Calculated properties

Compound; Space group; Case; Method; Remark; Result
GaInZnO4; No. 160; nitrogen substitutional on oxygen (NO), ordered cell, site: O (nearest neighbors 3 Ga, 1 Zn), charge state: -1, defect conc.: 1e20 cm^-3, carrier scattering excluded; HSE06 (partly with r²SCAN force constants) + T-matrix and Boltzmann transport; "the same calculation in r2SCAN missed its lab check on dopants that give free carriers; the defect's scattering is probably a little low; the real, disordered material conducts heat much less well"; "mean phonon-defect scattering rate from the force-constant change alone (0.5 THz) 0.0054 ns⁻¹; mean phonon-defect scattering rate from the force-constant change alone (1 THz) 0.079 ns⁻¹; mean phonon-defect scattering rate from the force-constant change alone (1.5 THz) 0.40 ns⁻¹; mean phonon-defect scattering rate from the force-constant change alone (2 THz) 1.8 ns⁻¹; mean phonon-defect scattering rate from the force-constant change alone (3 THz) 18 ns⁻¹; mean phonon-defect scattering rate from the force-constant change alone (4 THz) 16 ns⁻¹"
zinc blende AlP; -; fluorine substitutional on phosphorus (FP), charge state +2, off-center F, free-carrier scattering neglected, defect concentration 1×10²⁰ cm⁻³; HSE06 (partly with r²SCAN force constants) + T-matrix and Boltzmann transport; "the same calculation in r2SCAN missed its lab check on dopants that give free carriers; the defect's scattering is probably a little low"; "mean phonon-defect scattering rate from the force-constant change alone (1 THz) 0.41 ns⁻¹; mean phonon-defect scattering rate from the force-constant change alone (1.5 THz) 2.6 ns⁻¹; mean phonon-defect scattering rate from the force-constant change alone (2 THz) 11 ns⁻¹; mean phonon-defect scattering rate from the force-constant change alone (3 THz) 140 ns⁻¹; mean phonon-defect scattering rate from the force-constant change alone (4 THz) 130 ns⁻¹; mean phonon-defect scattering rate from the force-constant change alone (6 THz) 130 ns⁻¹"
α-Al2O3; No. 167; arsenic substitutional on aluminum (AsAl), charge state -2, off-center As, free-carrier scattering neglected, defect concentration 1×10²⁰ cm⁻³; PBEsol (partly with r²SCAN force constants) + T-matrix and Boltzmann transport; "the same calculation in r2SCAN missed its lab check on dopants that give free carriers; the defect's scattering is probably a little low"; "mean phonon-defect scattering rate from the force-constant change alone (2 THz) 2.8 ns⁻¹; mean phonon-defect scattering rate from the force-constant change alone (3 THz) 120 ns⁻¹; mean phonon-defect scattering rate from the force-constant change alone (4 THz) 66 ns⁻¹; mean phonon-defect scattering rate from the force-constant change alone (6 THz) 260 ns⁻¹; mean phonon-defect scattering rate from the force-constant change alone (8 THz) 230 ns⁻¹; mean phonon-defect scattering rate from the force-constant change alone (12 THz) 260 ns⁻¹"
zinc blende SiC; -; vanadium substitutional on carbon, q = +3, V relaxed off-site to a vacancy–interstitial-like geometry, no electron–phonon scattering, defect density 1e20 cm⁻³; r²SCAN + T-matrix and Boltzmann transport; "this method missed its lab check on dopants that give free carriers; the defect's scattering is probably a little low"; "mean phonon-defect scattering rate from the force-constant change alone (2 THz) 0.60 ns⁻¹; mean phonon-defect scattering rate from the force-constant change alone (3 THz) 4.4 ns⁻¹; mean phonon-defect scattering rate from the force-constant change alone (4 THz) 30 ns⁻¹; mean phonon-defect scattering rate from the force-constant change alone (6 THz) 160 ns⁻¹; mean phonon-defect scattering rate from the force-constant change alone (8 THz) 190 ns⁻¹; mean phonon-defect scattering rate from the force-constant change alone (12 THz) 220 ns⁻¹"
zinc blende InP; No. 216; silicon substitutional on indium (SiIn), q = +1, n_def = 1 × 10²⁰ cm⁻³, no scattering by free carriers; PBEsol (partly with r²SCAN force constants) + T-matrix and Boltzmann transport; "the same calculation in r2SCAN missed its lab check on dopants that give free carriers; the defect's scattering is probably a little low"; "mean phonon-defect scattering rate from the force-constant change alone (0.5 THz) 0.016 ns⁻¹; mean phonon-defect scattering rate from the force-constant change alone (1 THz) 0.46 ns⁻¹; mean phonon-defect scattering rate from the force-constant change alone (1.5 THz) 8.0 ns⁻¹; mean phonon-defect scattering rate from the force-constant change alone (2 THz) 38 ns⁻¹; mean phonon-defect scattering rate from the force-constant change alone (3 THz) 13 ns⁻¹"
zinc blende BP; -; oxygen substitutional on phosphorus (OP), charge state -1, off-center O, free-carrier scattering neglected, defect concentration 1×10²⁰ cm⁻³; HSE06 (partly with r²SCAN force constants) + T-matrix and Boltzmann transport; "the same calculation in r2SCAN missed its lab check on dopants that give free carriers; from a small supercell, whose images affect the defect strongly"; "mean phonon-defect scattering rate from the force-constant change alone (1.5 THz) 0.25 ns⁻¹; mean phonon-defect scattering rate from the force-constant change alone (2 THz) 0.93 ns⁻¹; mean phonon-defect scattering rate from the force-constant change alone (3 THz) 11 ns⁻¹; mean phonon-defect scattering rate from the force-constant change alone (4 THz) 220 ns⁻¹; mean phonon-defect scattering rate from the force-constant change alone (6 THz) 120 ns⁻¹; mean phonon-defect scattering rate from the force-constant change alone (8 THz) 120 ns⁻¹"
wurtzite AlN; -; phosphorus substitutional on nitrogen (PN), N_defect = 1E+20 cm-3, zero defect charge; r²SCAN + T-matrix and Boltzmann transport; this method missed its lab check; "mean phonon-defect scattering rate from the force-constant change alone (2 THz) 0.21 ns⁻¹; mean phonon-defect scattering rate from the force-constant change alone (3 THz) 1.3 ns⁻¹; mean phonon-defect scattering rate from the force-constant change alone (4 THz) 5.7 ns⁻¹; mean phonon-defect scattering rate from the force-constant change alone (6 THz) 110 ns⁻¹; mean phonon-defect scattering rate from the force-constant change alone (8 THz) 92 ns⁻¹; mean phonon-defect scattering rate from the force-constant change alone (12 THz) 68 ns⁻¹"
MgO; No. 225; lithium interstitial defect (Li_i), q = +1, n_def = 1 × 10²⁰ cm⁻³, no scattering by free carriers; HSE06 (partly with r²SCAN force constants) + T-matrix and Boltzmann transport; "the same calculation in r2SCAN missed its lab check on dopants that give free carriers; the defect's scattering is probably a little low"; "mean phonon-defect scattering rate from the force-constant change alone (2 THz) 3.6 ns⁻¹; mean phonon-defect scattering rate from the force-constant change alone (3 THz) 21 ns⁻¹; mean phonon-defect scattering rate from the force-constant change alone (4 THz) 62 ns⁻¹; mean phonon-defect scattering rate from the force-constant change alone (6 THz) 110 ns⁻¹; mean phonon-defect scattering rate from the force-constant change alone (8 THz) 140 ns⁻¹; mean phonon-defect scattering rate from the force-constant change alone (12 THz) 190 ns⁻¹"
diamond-cubic Ge; Fd-3m; Zr on Ge's site, neutral, Zr relaxed off the site, 1e20 defects/cm³; PBEsol (partly with r²SCAN force constants) + T-matrix and Boltzmann transport; "the same calculation in r2SCAN missed its lab check; from a small supercell, whose images affect the defect strongly; the host's gap nearly or wholly closes in this functional"; "mean phonon-defect scattering rate from the force-constant change alone (0.5 THz) 0.19 ns⁻¹; mean phonon-defect scattering rate from the force-constant change alone (1 THz) 4.1 ns⁻¹; mean phonon-defect scattering rate from the force-constant change alone (1.5 THz) 79 ns⁻¹; mean phonon-defect scattering rate from the force-constant change alone (2 THz) 100 ns⁻¹; mean phonon-defect scattering rate from the force-constant change alone (3 THz) 73 ns⁻¹; mean phonon-defect scattering rate from the force-constant change alone (4 THz) 84 ns⁻¹"
zinc-blende GaAs; F-43m; interstitial Mo, neutral, 1e20 defects/cm³; r²SCAN + T-matrix and Boltzmann transport; this method missed its lab check; "mean phonon-defect scattering rate from the force-constant change alone (0.5 THz) 0.034 ns⁻¹; mean phonon-defect scattering rate from the force-constant change alone (1 THz) 0.77 ns⁻¹; mean phonon-defect scattering rate from the force-constant change alone (1.5 THz) 14 ns⁻¹; mean phonon-defect scattering rate from the force-constant change alone (2 THz) 120 ns⁻¹; mean phonon-defect scattering rate from the force-constant change alone (3 THz) 99 ns⁻¹; mean phonon-defect scattering rate from the force-constant change alone (4 THz) 67 ns⁻¹"
beta-Ga2O3; -; tungsten substitutional on gallium (WGa), Ga_oct site, charge state +3, n_def = 1 × 10²⁰ cm⁻³, scattering by free carriers not included; HSE06 (partly with r²SCAN force constants) + T-matrix and Boltzmann transport; "the same calculation in r2SCAN missed its lab check on dopants that give free carriers; the defect's scattering is probably a little low; the change in the bonds probably reaches beyond the atoms calculated"; "mean phonon-defect scattering rate from the force-constant change alone (1.5 THz) 310 ns⁻¹; mean phonon-defect scattering rate from the force-constant change alone (2 THz) 210 ns⁻¹; mean phonon-defect scattering rate from the force-constant change alone (3 THz) 180 ns⁻¹; mean phonon-defect scattering rate from the force-constant change alone (4 THz) 140 ns⁻¹; mean phonon-defect scattering rate from the force-constant change alone (6 THz) 120 ns⁻¹"
zinc blende AlSb; -; hydrogen substitutional on antimony (HSb), q = -2, H relaxed off-site to a vacancy–interstitial-like geometry, no electron–phonon scattering, defect density 1e20 cm⁻³; HSE06 (partly with r²SCAN force constants) + T-matrix and Boltzmann transport; "the same calculation in r2SCAN missed its lab check on dopants that give free carriers; the defect's scattering is probably a little low; from a small supercell, whose images affect the defect strongly; rough, as an atom is too loosely held to be harmonic"; "mean phonon-defect scattering rate from the force-constant change alone (0.5 THz) 26 ns⁻¹; mean phonon-defect scattering rate from the force-constant change alone (1 THz) 270 ns⁻¹; mean phonon-defect scattering rate from the force-constant change alone (1.5 THz) 96 ns⁻¹; mean phonon-defect scattering rate from the force-constant change alone (2 THz) 85 ns⁻¹; mean phonon-defect scattering rate from the force-constant change alone (3 THz) 96 ns⁻¹"
Si-I; -; substitutional nitrogen impurity (NSi), q = +1, n_def = 1 × 10²⁰ cm⁻³, no scattering by free carriers; PBEsol (partly with r²SCAN force constants) + T-matrix and Boltzmann transport; the same calculation in r2SCAN missed its lab check on dopants that give free carriers; "mean phonon-defect scattering rate from the force-constant change alone (1 THz) 0.013 ns⁻¹; mean phonon-defect scattering rate from the force-constant change alone (1.5 THz) 0.078 ns⁻¹; mean phonon-defect scattering rate from the force-constant change alone (2 THz) 0.33 ns⁻¹; mean phonon-defect scattering rate from the force-constant change alone (3 THz) 8.5 ns⁻¹; mean phonon-defect scattering rate from the force-constant change alone (4 THz) 60 ns⁻¹; mean phonon-defect scattering rate from the force-constant change alone (6 THz) 94 ns⁻¹"
monoclinic HfO2; -; sodium substitutional on hafnium (NaHf), q = -3, n_def = 1 × 10²⁰ cm⁻³, no scattering by free carriers; r²SCAN + T-matrix and Boltzmann transport; "this method missed its lab check on dopants that give free carriers; the defect's scattering is probably a little low; the host's anharmonic force constants fit less well than usual"; "mean phonon-defect scattering rate from the force-constant change alone (1.5 THz) 7.7 ns⁻¹; mean phonon-defect scattering rate from the force-constant change alone (2 THz) 46 ns⁻¹; mean phonon-defect scattering rate from the force-constant change alone (3 THz) 110 ns⁻¹; mean phonon-defect scattering rate from the force-constant change alone (4 THz) 86 ns⁻¹; mean phonon-defect scattering rate from the force-constant change alone (6 THz) 110 ns⁻¹; mean phonon-defect scattering rate from the force-constant change alone (8 THz) 100 ns⁻¹"
zinc blende GaP; No. 216; carbon substitutional on phosphorus (CP), q = -1, n_def = 1 × 10²⁰ cm⁻³, no scattering by free carriers; HSE06 (partly with r²SCAN force constants) + T-matrix and Boltzmann transport; "the same calculation in r2SCAN missed its lab check on dopants that give free carriers; the defect's scattering is probably a little low"; "mean phonon-defect scattering rate from the force-constant change alone (0.5 THz) 0.00089 ns⁻¹; mean phonon-defect scattering rate from the force-constant change alone (1 THz) 0.023 ns⁻¹; mean phonon-defect scattering rate from the force-constant change alone (1.5 THz) 0.20 ns⁻¹; mean phonon-defect scattering rate from the force-constant change alone (2 THz) 1.2 ns⁻¹; mean phonon-defect scattering rate from the force-constant change alone (3 THz) 20 ns⁻¹"
rutile SnO2; P42/mnm; Ti on Sn's site, neutral, 1e20 defects/cm³; PBEsol (partly with r²SCAN force constants) + T-matrix and Boltzmann transport; the same calculation in r2SCAN missed its lab check; "mean phonon-defect scattering rate from the force-constant change alone (1.5 THz) 0.11 ns⁻¹; mean phonon-defect scattering rate from the force-constant change alone (2 THz) 0.71 ns⁻¹; mean phonon-defect scattering rate from the force-constant change alone (3 THz) 36 ns⁻¹; mean phonon-defect scattering rate from the force-constant change alone (4 THz) 27 ns⁻¹; mean phonon-defect scattering rate from the force-constant change alone (6 THz) 18 ns⁻¹; mean phonon-defect scattering rate from the force-constant change alone (8 THz) 68 ns⁻¹"